According to DFT (r2SCAN), Cu2SeS [P3m1] has a volume of 18.1 Å^3/atom. At the DFT (r2SCAN) level, the VRu3Ir2 (10-13) surface [#189] shows a specific surface energy of 3.09 J m-2. According to DFT (r2SCAN), LiLa2CuO2Se2 [#129] has a modulus of elasticity in shear of 35 GPa and a tensile modulus of 91 GPa. According to r2SCAN+U with independent particles and HSE06's gap, where absorption reaches 1 per μm, LiBeVO4 [#82] (gap: HSE06, wavelength: 589, thickness: 500) (remark: by direct transitions alone, 0.07 eV above the indirect gap) has a threshold energy hν for an absorption coefficient of 1 per micron of 5.35 eV. At the r2SCAN+rVV10 level, NaGe3P3 [Pnma] shows a modulus of elasticity in shear of 25 GPa and a tensile modulus of 61 GPa. According to DFT (r2SCAN), the (111) surface of SrPd2As2 [P4/nmm] has a work function φ of 3.89 eV. According to DD-r2SCANH with spin-orbit coupling, Ba2(SO4)2·H2O [#144] has an Eg^dir − Eg (DD-r2SCANH) of 0.00 eV. According to DFT (r2SCAN), AlTi33N36 [#99] has a net magnetic moment μ of 0.00 μB per atom. According to DFT (r2SCAN), TaNb2AuC2S [#160] has a density of 10.30 g/cm³, a cohesion energy of 6.71 eV per atom and a density of states at the Fermi level of 0.498 per eV per atom. At the hybrid DFT (HSE06) level, NaSrSbSe3 [#1] shows a calculated direct band gap of 2.26 eV. According to r2SCAN+rVV10, Sb4Te2Se [#166] has a volume of 31.0 Å^3/atom. According to HSEsol, Ge3Te2O12 [#14] has an E_form of -1.32 eV per atom. According to r2SCAN+rVV10, Bi2ScO4I [#123] has a net magnetic moment μ of 0.00 μB per atom. According to hybrid DFT (HSE06), Gd2FeN3 [#71] has a calculated band gap Eg of 1.34 eV. According to r2SCAN+U, Ge2MoO6 [C2/c] has an E_form of -1.85 eV per atom. At the hybrid DFT (HSE06) level, MgZnSnO4 [P4122] shows a net magnetic moment μ of 0.00 μB per atom. According to r2SCAN+U+rVV10, Co16MoO6(TeO4)(TeO6)3(TeO3)3 [#1] has a volume of 12.2 Å^3/atom. At the DFT (r2SCAN) level, the (11-20) surface of Ni3PtGa3Al [R3] (no spin) shows a specific surface energy of 1.79 J m-2. According to DFT (r2SCAN), La4Ni14Br [#65] (remark: the magnetic order is undecided) has a net magnetic moment μ of 0.18 μB per atom. According to DFT (r2SCAN), Rh7PdZn6Te [#156] has an E_form of -0.36 eV per atom. At the r2SCAN+rVV10 level, Na2CaCu2Ge2Se6 [#5] shows an E_form of -0.84 eV per atom. At the DFT (r2SCAN) level, the Ba6Ti4Nb4O19 (100) surface [#42] shows a specific surface energy of 0.46 J m-2. At the DFT (r2SCAN) level, BaGe4O9 [#30] shows an E_form of -2.06 eV per atom. At the r2SCAN+U+rVV10 level, monoclinic CuO shows a density of 6.46 g/cm³. As measured, it has a density of 6.43 g/cm³ (specific gravity).